Simulation summary

We ran DFT-PBEsol on ZrO2 (C2/m, no. 12) and found that its theoretical electronic band gap is 4.3 eV. As measured, ZrO2 (phase not stated) has a band gap of 5.8 eV. When rhombohedral GeTe is calculated with HSE06@PBE, the theoretical electronic band gap is 0.6 eV. As measured, GeTe (R3m) has an optical gap of 0.8 eV (crystalline, approximate absorption edge, probably Burstein-shifted above the true gap). We ran HSE06@PBE on SiO2 (P6222) (+1% uniaxial strain along [0001]) and found that its theoretical electronic band gap is 7.5 eV. Measurements on unstrained SiO2 (phase not stated) find a band gap of 9.0 eV (300 K). When LaYAl2O6 (P4/mmm) is calculated with DFT-r2SCAN, the theoretical electronic band gap is 3.6 eV. When ScCu2InO4 (P2/m, no. 10) is calculated with GW (G₀W₀@PBE), the theoretical electronic band gap is 2.3 eV. When SnZrO3 (R3m, no. 160) (+1% biaxial strain parallel to (0001)) is calculated with PBE+D3(BJ)-ATM, the theoretical electronic band gap is 2.7 eV. We ran PBE0@PBE on Ge3N4 (I-43d, no. 220) and found that its theoretical electronic band gap is 3.7 eV. We ran GFN1-xTB (tight binding) on ordered Ge0.25Si0.75 (P3m1, no. 156) (-2.4% biaxial strain parallel to (0001)) and found that its theoretical electronic band gap is 0.1 eV. We ran HSE06@PBE on ordered AlP0.5As0.5 (P3m1, no. 156) ([0001] axis strained by -3%, remaining dimensions unchanged) and found that its theoretical electronic band gap is 2.3 eV. When Ag5In3Sb4 (Pmm2, no. 25) (-0.8% biaxial strain parallel to (001)) is calculated with revPBE, the theoretical electronic band gap is 0.0 eV. When Pb2AlNbO6 (P4/mmm, no. 123) (-1% biaxial strain parallel to (001)) is calculated with DFT-PBEsol, the theoretical electronic band gap is 0.8 eV. When NbW3Se8 (P-6m2, no. 187) is calculated with DFT-r2SCAN, the theoretical electronic band gap is 0.0 eV. When Mg14AlSb (P-6m2, no. 187) (-3.6% biaxial strain parallel to (10-10)) is calculated with BLYP, the theoretical electronic band gap is 0.0 eV. We ran DFT (LDA) on HfMn6Sn6 (P6/mmm) (spins ferromagnetic) and found that its theoretical electronic band gap is 0.0 eV. We ran HSEsol on Bi2ScAlO6 (P4/mmm, no. 123) and found that its theoretical electronic band gap is 1.9 eV. We ran revPBE on ZrSiO4 (Cmmm, no. 65) and found that its theoretical electronic band gap is 1.5 eV. Experimentally, ZrSiO4 (body-centred tetragonal, I41/amd) has a band gap of 6.5 eV (approximate experimental value).